DFT results

Si(100)-(2×1), with one H on each dimer atom, etch step (*Si)2(*SiH)SnH + F2(g) → (*Si)(*SiH)SnHF + *SiF (F2 breaking the Sn-Si back bond; Sn in place of the reacting Si atom), 1.18 nm² cell | r²SCAN+rVV10 | r(Sn–F) (newly formed bond, product): 2.00 Å | r(Si–F) (newly formed bond, product): 1.65 Å